Calculated properties

formula, system, functional, remark, result
"HfN(100) surface carrying 4.9 adsorbed fluorine atoms per nm², with no adsorbates beforehand", 0.81 nm² cell, r2SCAN+rVV10, r2SCAN+rVV10's magnetism here may be an artefact, "⟨q_Bader⟩ before modification, surface Hf sites taking up 1 added F 2.04 e; Q_Bader (mean, after modification) of surface Hf bonded to 1 added F 2.40 e; mean interatomic distance, prior to modification, along the Hf–N back bonds that stay intact, for surface Hf binding 1 added F 2.238 Å; ⟨d(Hf–N)⟩ of the intact back bonds after modification for surface Hf bonded to 1 of the added F atoms 2.292 Å"
Si0.5Ge0.5(100) p(2×2) buckled-dimer surface with 9.8 O atoms nm⁻² adsorbed on the initially clean surface, 1.23 nm² cell, r2SCAN+rVV10, "a rebuilt layer, which a real surface needn't reach; one random arrangement of the alloy", "mean Bader charge before the modification, lifted surface Ge bonded to 2 O of the added atoms 0.02 e; Bader charge after modification (mean), lifted surface Ge bonded to 2 added O 1.36 e"
"C54-type TiSi2(001), clean and reconstructed, after F adsorption at 15.3 nm⁻²", 1.57 nm² cell, r2SCAN+rVV10, "a rebuilt layer, which a real surface needn't reach", "⟨q_Bader⟩ before modification, surface Ti sites taking up 3 added F 1.25 e; Q_Bader (mean, after modification) of surface Ti bonded to 3 added F 1.47 e; mean bond length before surface modification of the Ti–Si and Ti–Ti backbonds that stay unbroken (surface Ti that binds 3 of the added F atoms) 2.632 Å; mean bond length of the unbroken Ti–Si and Ti–Ti backbonds after surface modification (surface Ti bound to 3 of the added F atoms) 2.603 Å"
"initially bare GaAs(110), after adsorbing 5.9 Br per nm²", 1.35 nm² cell, r2SCAN+rVV10, "a rebuilt layer, which a real surface needn't reach", "mean Bader charge before the modification, lifted surface Ga bonded to 2 Br of the added atoms 0.68 e; Bader charge after modification (mean), lifted surface Ga bonded to 2 added Br 0.99 e; average length on the unmodified surface of the back bonds to As that stay intact, for surface Ga later lifted and bonded to 2 added Br 2.417 Å; mean intact Ga–As back-bond length after modification for a raised surface Ga atom bound to 2 added Br 2.503 Å"
"TiO2-terminated (001) surface of tetragonal SrTiO3, bare before adsorbing 14.9 HF per nm²", 1.21 nm² cell, r2SCAN+rVV10, "a rebuilt layer, which a real surface needn't reach", "mean Bader charge before the modification, lifted surface Sr bonded to 5 F of the added atoms 1.62 e; Bader charge after modification (mean), lifted surface Sr bonded to 5 added F 1.74 e; average length on the unmodified surface of the back bonds to O that stay intact, for surface Sr later lifted and bonded to 5 added F 2.686 Å; mean intact Sr–O back-bond length after modification for a raised surface Sr atom bound to 5 added F 2.794 Å"
"originally adsorbate-free NiSi(010) (space group setting Pnma, shortest cell edge b) after an uptake of 3.5 O atoms/nm²", 1.13 nm² cell, r2SCAN+rVV10, "a rebuilt layer, which a real surface needn't reach; the starting surface has a lower form", "⟨q_Bader⟩ before modification, surface Si sites taking up 1 added O 0.29 e; Q_Bader (mean, after modification) of surface Si bonded to 1 added O 1.12 e; mean bond length before surface modification of the Si–Ni and Si–Si backbonds that stay unbroken (surface Si that binds 1 of the added O atoms) 2.365 Å; mean bond length of the unbroken Si–Ni and Si–Si backbonds after surface modification (surface Si bound to 1 of the added O atoms) 2.386 Å"
"F-substituted AlN(0001) (2.0 N per nm² → 3 F each, F/Al_top = 3/4)", 1.00 nm² cell, r2SCAN+rVV10, "a rebuilt layer, which a real surface needn't reach; the polar slab has an unscreened field", "mean Bader charge before the modification, lifted surface Al bonded to 1 F of the added atoms 2.52 e; Bader charge after modification (mean), lifted surface Al bonded to 1 added F 2.63 e; mean length of the intact back bonds to F before the modification (lifted surface Al bonded to 1 F of the added atoms) 2.120 Å; mean length of the intact back bonds to F after the modification (lifted surface Al bonded to 1 F of the added atoms) 1.726 Å"
"InP(110) surface carrying 1.4 adsorbed chlorine atoms per nm², with no adsorbates beforehand", 1.47 nm² cell, r2SCAN+rVV10, "a rebuilt layer, which a real surface needn't reach", "mean Bader charge before the modification, lifted surface In bonded to 2 Cl of the added atoms 0.87 e; Bader charge after modification (mean), lifted surface In bonded to 2 added Cl 1.26 e; average length on the unmodified surface of the back bonds to P that stay intact, for surface In later lifted and bonded to 2 added Cl 2.509 Å; mean intact In–P back-bond length after modification for a raised surface In atom bound to 2 added Cl 2.590 Å"
hydroxylated m-ZrO2(001) (7.5 bridging OH/nm²) after adsorption of 5.6 HCl/nm², 1.07 nm² cell, r2SCAN+rVV10, "a rebuilt layer, which a real surface needn't reach", "⟨q_Bader⟩ before modification, surface O sites taking up 1 added H -1.27 e; Q_Bader (mean, after modification) of surface O bonded to 1 added H -1.28 e; mean interatomic distance, prior to modification, along the O–Zr back bonds that stay intact, for surface O binding 1 added H 2.090 Å; ⟨d(O–Zr)⟩ of the intact back bonds after modification for surface O bonded to 1 of the added H atoms 2.241 Å"
"initially bare α-MoO3(010), after adsorbing 5.4 HF per nm²", 1.29 nm² cell, r2SCAN+rVV10, "a rebuilt layer, which a real surface needn't reach; the slab may be too thin", "mean Bader charge before the modification, lifted surface O bonded to 3 H of the added atoms -1.05 e; Bader charge after modification (mean), lifted surface O bonded to 3 added H -1.19 e"
"F-covered Nb(110) at a coverage of 1.1 F atoms/nm², starting from the clean surface", 0.92 nm² cell, r2SCAN+rVV10, -, "⟨q_Bader⟩ before modification, surface Nb sites taking up 1 added F -0.10 e; Q_Bader (mean, after modification) of surface Nb bonded to 1 added F 0.16 e; initial mean bond distance to back-bonded Nb neighbors, intact bonds, for surface Nb that takes up 1 added F 2.827 Å; mean bond distance from surface Nb carrying 1 added F to its back-bonded Nb neighbours, intact bonds, after modification 2.853 Å"